Simulation summary

Sc2MgPbO5 (space group Cmcm)
functional: DFT (r2SCAN)
calculated E_g: 3.35 eV

Be2Ni2Lu (space group I4/mmm), non-spin-polarized
functional: DFT (r2SCAN)
ΔE_f: -0.36 eV/atom

CeLaSb (space group I4/mmm)
functional: DFT (PBE)
net magnetization: 0.00 μB/atom

In3Y2La (space group P-3m1)
functional: DFT (PBE)
net magnetization: 0.00 μB/atom

N2H8I4 (space group C2/m)
functional: DFT (r2SCAN)
ε_elec from r2SCAN: 3.99

LiBiSe2 (space group P-3m1)
functional: HSEsol
volume per atom: 23.5 Å³ per atom

Pt2TeI6 (space group P-1)
functional: r2SCAN+D4
ΔE_f: -0.16 eV/atom

BiPd3 (space group P4/mmm)
functional: DFT (r2SCAN)
mass per unit volume: 12.69 g/cm³
crystal binding energy relative to isolated atoms: 3.88 eV/atom
density of states at the Fermi level: 0.44 per eV per atom

SnCdNa2Te4 (space group I-42m)
functional: hybrid DFT (HSE06)
calculated E_g: 1.07 eV

Hf2I3Br3 (space group Pmmn)
functional: hybrid DFT (HSE06)
calculated E_g (direct): 1.02 eV

AuI (space group P42/ncm)
functional: r2SCAN+D4
mass per unit volume: 8.19 g/cm³
decomposition energy (negative if stable): -10 meV/atom
experiment: density 8.25 g/cm³ (293 K, pycnometry)

samarium manganite (space group R-3)
functional: r2SCAN+U
mass per unit volume: 7.28 g/cm³
decomposition energy (negative if stable): 43 meV/atom